CoTi3Te6 (R-3)
functional: r²SCAN
Co–Te nearest-neighbor distance: 2.73 Å
Ti–Te nearest-neighbor distance: 2.78 Å

RbNa2CeBr6 (R3)
functional: r²SCAN+U
magnetic moment on the cerium atom: 1.01 μB

Ni3Cu (Cmmm)
functional: r²SCAN
interband imaginary permittivity ε″ at 0.5 eV: 60
interband imaginary permittivity ε″ at 0.75 eV: 39
interband imaginary permittivity ε″ at 1 eV: 33
interband imaginary permittivity ε″ at 1.25 eV: 26
interband imaginary permittivity ε″ at 1.5 eV: 21
interband imaginary permittivity ε″ at 2 eV: 18

ordered PdGa0.75Al0.25 (R3)
functional: r²SCAN
partial DOS of Pd 4d states at E_F per eV and Pd atom: 0.16
partial DOS of Ga 4s states at E_F per eV and Ga atom: 0.067
partial DOS of Ga 4p states at E_F per eV and Ga atom: 0.25
partial DOS of Al 3p states at E_F per eV and Al atom: 0.22